First-principles data

* SrGaAlSe4 (P4/nbm), (101) surface, 12.0 Å film: r2SCAN+rVV10 conduction band minimum below the vacuum level 3.7 eV
* Rb2SbF5 (Cmcm), (001) surface, 13.6 Å film: DFT-PBEsol conduction band minimum below the vacuum level 1.6 eV
* BaSrMg2Bi4 intermetallic (I4mm), (1 0 0) surface plane, 4.6 Å thick layer: DFT-r2SCAN conduction band minimum below the vacuum level 3.6 eV
* IrSiTe (1 0 0) (P21/c), 11.5 Å thick layer: DFT-HSE06 conduction band minimum below the vacuum level 4.7 eV
* HgZn3Te4 (Cm), (010) surface, 8.7 Å film: PBEsol+D3(BJ) conduction band minimum below the vacuum level 3.6 eV
* sodium silver fluoride NaAgF2 (R-3m), (0 1 0) surface plane, 9.8 Å thick layer: HISS+SOC conduction band minimum below the vacuum level 2.8 eV
* KFeCl4 (P21/c), (001) surface, 4.9 Å film: r2SCAN+rVV10 conduction band minimum below the vacuum level 5.3 eV
* LiAlSe2 (Pna21), (010) surface, 8.3 Å film: HSEsol conduction band minimum below the vacuum level 3.0 eV
* In3GaTe2Se2 (Pm), two-dimensional crystal, 2-layer-thick film: DFT (LDA) (remark: doubtful) conduction band minimum below the vacuum level 4.8 eV
* mercury zinc telluride Hg3Zn2Te5 (C2), (1 0 0) surface plane, 10.0 Å thick layer: vdW-DF3-opt2 conduction band minimum below the vacuum level 4.3 eV
* YZnAsO (R-3m), (11-20) surface, 9.8 Å film: DFT-r2SCAN conduction band minimum below the vacuum level 2.8 eV
* gallium aluminum phosphide Ga2AlP3 (C2), (1 0 0) surface plane, 17.3 Å thick layer: DFT (LDA) conduction band minimum below the vacuum level 4.5 eV
* CoC4N2H4Cl2, As(C) in a sheet, substitution level 1/8: DFT-r2SCAN (remark: doubtful: the run may have ended in a false, metastable or unconverged electronic or spin state) conduction band minimum below the vacuum level 4.4 eV
* cesium lithium lead selenide CsLiPbSe2, (001) surface slab, ~10 Å thick, indexed on the ordered crystal's axes, outermost Cs replaced by Rb: DFT-r2SCAN conduction band minimum below the vacuum level 2.4 eV
* Hg3SeTe2 (0 1 0) (Imm2), 20.3 Å thick layer: DFT-HSE06 conduction band minimum below the vacuum level 4.8 eV
* sodium silver carbide NaAgC2 (P4/mmm), (1 1 0) surface plane, 13.1 Å thick layer: PBEsol+D3(BJ) conduction band minimum below the vacuum level 3.9 eV
* barium gold nitride Ba2AuN (R-3m), (11-20) surface plane, 18.0 Å thick layer: DFT-HSE06 conduction band minimum below the vacuum level 1.8 eV
* 14H-lead(II) iodide (P3m1), two-dimensional crystal, 3-layer-thick film: TASK conduction band minimum below the vacuum level 2.9 eV
* Ga4AlN2As3 (R3m), (11-20) surface, 5.5 Å film: HISS conduction band minimum below the vacuum level 4.2 eV
* manganese nickel sulfide MnNi2S6 (C2/m), two-dimensional crystal, layer number N = 1: HISS conduction band minimum below the vacuum level 5.4 eV
* HfSnPtS6, Bi substituting for Pt in a sheet, 1 in 4: HSE12 conduction band minimum below the vacuum level 6.5 eV
* Al2PAs (Pca21), (100) surface, 6.8 Å film: DFT-PBEsol conduction band minimum below the vacuum level 4.0 eV
* In4P3Sb (11-20) (R3m), 10.7 Å thick layer: DFT-HSE06 conduction band minimum below the vacuum level 3.8 eV
* scandium indium nitride ScIn2N3 (Immm), (0 1 0) surface plane, 7.0 Å thick layer: DFT (LDA) conduction band minimum below the vacuum level 3.9 eV
* cerium disulfide (1 0 0) (P4/nmm), 4.0 Å thick layer: DFT-r2SCAN conduction band minimum below the vacuum level 5.7 eV
* sodium indium oxide Na5InO4 (Pmmn), (0 1 0) surface plane, 11.4 Å thick layer: HISS conduction band minimum below the vacuum level 1.6 eV
* potassium gallium selenide KGaSe2 (C2/c), (0 0 1) surface plane, 16.1 Å thick layer: DFT-PBEsol conduction band minimum below the vacuum level 2.9 eV
* half-Heusler TiIrAs (1 1 0), 8.3 Å thick layer: HISS+SOC conduction band minimum below the vacuum level 3.9 eV
* indium gallium selenide In7GaSe8 (Cm), two-dimensional crystal, 2-layer-thick film: rVV10 (remark: doubtful) conduction band minimum below the vacuum level 5.0 eV
* In4AlAs3Sb2 (R3m), (11-20) surface, 6.5 Å film: DFT-r2SCAN conduction band minimum below the vacuum level 4.5 eV
* CuAlTe2, sheet: HSEsol conduction band minimum below the vacuum level 3.2 eV
* HfTiS4 (P21), (100) surface, 5.8 Å film: HSE12 conduction band minimum below the vacuum level 5.1 eV